{"compound": "MoLa2O6", "space_group": "I4_1/acd, #142", "system": "(102)-oriented surface", "method": "r2SCAN", "surface energy [J/m2]": 0.80}
{"compound": "Ir8Mn", "space_group": "I4/mmm, #139", "system": "(301)-oriented surface", "method": "r2SCAN", "surface energy [J/m2]": 2.44}
{"compound": "holmium oxysulfate", "space_group": "C2/c, #15", "system": "(101)-oriented surface", "method": "r2SCAN", "surface energy [J/m2]": 0.84}
{"compound": "SbTeSe3", "space_group": "P21/m", "system": "(113) surface", "method": "r²SCAN+rVV10", "surface energy [J/m2]": 0.13}